Simulation summary

1. Si3C(11-20) surface (R3m, no. 160), 9.9-Å-thick slab: GGA-PBEsol density of states within about 0.2 eV of the Fermi level 0.307 states/eV per atom
2. W2Mo5, (001)-oriented slab, ~10 Å thick ({411} of the parent cubic lattice), outermost Mo replaced by Ta: r²SCAN density of states within about 0.2 eV of the Fermi level 0.770 states/eV per atom
3. W2Co2BP (Pmn21), (010) surface, 5.8 Å film: PW91 density of states within about 0.2 eV of the Fermi level 1.041 states/eV per atom
4. Fe3Al (triiron aluminide) (Fm-3m, no. 225), (110) face, 8.0-Å-thick slab: GGA-PBEsol density of states within about 0.2 eV of the Fermi level 0.909 states/eV per atom, spin polarisation near the Fermi level -43.44 %, largest spin moment on one atom 2.399 μB
5. B27 titanium monosilicide(100) surface, 6.5-Å-thick slab: GGA-PBEsol (remark: doubtful) density of states within about 0.2 eV of the Fermi level 0.552 states/eV per atom
6. NbMoAs4(100) surface (C2/m, no. 12), 8.4-Å-thick slab: r2SCAN+rVV10 density of states within about 0.2 eV of the Fermi level 0.640 states/eV per atom
7. RuFe, (110)-oriented slab, ≈8 Å thick, Ru → Rh substitution at the outermost Ru sites: GGA-PBE density of states within about 0.2 eV of the Fermi level 1.476 states/eV per atom, spin polarisation near the Fermi level 12.88 %, largest spin moment on one atom 3.040 μB
8. TaMnIrAl (F-43m), (110) surface, 6.4 Å film: LDA (remark: doubtful) density of states within about 0.2 eV of the Fermi level 1.091 states/eV per atom
9. HfGe2 (hafnium digermanide) (Cmcm, no. 63), (001) face, 9.3-Å-thick slab: GGA-PBE density of states within about 0.2 eV of the Fermi level 0.352 states/eV per atom
10. η-AuSn4 (Ccce, no. 68): LDA density of states within about 0.2 eV of the Fermi level 0.425 states/eV per atom
11. body-centered cubic molybdenum(110) surface, 13.2-Å-thick slab: GGA-PBE density of states within about 0.2 eV of the Fermi level 0.800 states/eV per atom
12. L12 PdCu3: GGA-PBE density of states within about 0.2 eV of the Fermi level 0.391 states/eV per atom, mean Fermi velocity 6.781 10⁵ m/s
13. Ni2ZnCu (Fm-3m), (110) surface, 6.0 Å film: GGA-PBEsol (remark: doubtful) density of states within about 0.2 eV of the Fermi level 0.604 states/eV per atom
14. Cu2Sb (dicopper antimonide) (P4/nmm, no. 129), (001) face, 18.4-Å-thick slab: GGA-PBE (remark: doubtful) density of states within about 0.2 eV of the Fermi level 0.383 states/eV per atom
15. Ru3Pt(100) surface (Imm2, no. 44), 5.4-Å-thick slab: LDA density of states within about 0.2 eV of the Fermi level 1.518 states/eV per atom
16. RuNi (R-3m, no. 166): GGA-PBE density of states within about 0.2 eV of the Fermi level 1.406 states/eV per atom